DFT results

| compound | symmetry | case | functional | remark | computed bandgap energy [eV] |
|---|---|---|---|---|---|
| rhombohedral ordered CdSe₀.₇₅Te₀.₂₅ | R3m | - | HISS | - | 1.2 |
| TiRuIrAl | - | (110) film, about 11 Å thick, with In for the outermost Al | SG4 | - | 0.0 |
| (110) tetragonal RhCo₄ surface | I4/mmm | 5.4 Å film | HSE06 | - | 0.0 |
| (110) orthorhombic Ca₃PbH₂ surface | Cmcm | 20.8 Å film | BEEF-vdW | doubtful: the gap is so narrow that the bands may be crossed or inverted | 0.1 |